Calculated properties

RuPdSi (F-43m)
functional: SOGGA
formation energy from the elements: -0.45 eV per atom

tetragonal yttrium niobate (#141)
functional: GGA-PBEsol
formation energy from the elements: -3.13 eV per atom

rhombohedral Ga5AlSb6 (#146)
functional: r2SCAN-L
remark: doubtful: it includes the strain energy of another functional's geometry
formation energy from the elements: -0.22 eV per atom

tetragonal ScAg2Si2 (#139)
functional: GGA-PBEsol
formation energy from the elements: -0.32 eV per atom

rhombohedral BaLa2ZrO6 (#146)
functional: WC
formation energy from the elements: -3.49 eV per atom

MgIn3Ga2O8 (Imm2)
functional: BLYP
remark: doubtful: it includes the strain energy of another functional's geometry
formation energy from the elements: -1.75 eV per atom

tetragonal Hf2WCu (#123)
functional: rMS-RPBEl
formation energy from the elements: -0.05 eV per atom

MgPd2In3 (P6/mmm)
functional: WC
remark: doubtful: it includes the strain energy of another functional's geometry
formation energy from the elements: -0.23 eV per atom

rhombohedral BaPdInGa (#160)
functional: DFT-LDA
remark: doubtful: it includes the strain energy of another functional's geometry
formation energy from the elements: -0.54 eV per atom

GaAl3P3Sb (Pmm2)
functional: LAK
remark: doubtful: it includes the strain energy of another functional's geometry
formation energy from the elements: -0.52 eV per atom

tetragonal HfIrCu2 (#123)
functional: r2SCAN meta-GGA
formation energy from the elements: -0.34 eV per atom

cubic SrCaAuSb (#216)
functional: HSE06 hybrid DFT
formation energy from the elements: -0.95 eV per atom